DFT results

trigonal Zr3Co2In3 (P31m) by DFT (r2SCAN) → lattice parameter a 7.257 angstrom, unit cell dimension c 3.297 angstrom